reaction Al(CH3)2Cl* + RuCl4* → Al(CH3)2Cl2* + RuCl3* on the Al-terminated RuAl(100) surface
functional: harmonic transition-state theory on optB88-vdW//rev-vdW-DF2
remark: the same calculation in rev-vdW-DF2 missed its lab check on barriers; a bond is so stretched that an adsorbate may be little more than its pieces; close to its periodic image, so may depend on the cell's size; further bonds break past the saddle
log10 of the reverse rate constant in s⁻¹ at 300 °C, per site at unit coverages: 4.7